Calculated properties

At the PBEsol level, C3NbSiW (space group P3m1) (biaxially strained by +1.6% in the (10-10) plane) (remark: without LO-TO splitting) shows a top zone-centre optical mode of 706 cm^-1.

According to PBEsol, In2Se5 (space group I4/m) has a directionally averaged hole effective mass (harmonic mean) of 0.512 m₀, an arithmetic mean of the Voigt and Reuss shear moduli of 16.46 GPa, an aggregate Young's modulus Y (VRH) of 40.04 GPa, an elastic stiffness constant C11 of 49.59 GPa, an elastic stiffness constant C12 of -0.59 GPa and an elastic stiffness constant C13 of 11.34 GPa.

According to SevenNet-0 (machine-learned potential), CaS2Sn (space group P4/mmm) (biaxially strained by +3% in the (001) plane) has an E_strained − E_unstrained of 12.19 meV/atom and an average in-plane stress (σxx + σyy)/2 (tensile > 0) of 2.513 GPa.

At the HSE06 level, ordered Ge0.125Si0.875 (space group Pmm2) (+3% strain along the [001] axis, no transverse cell relaxation) shows a calculated lowest direct bandgap of 1.421 eV.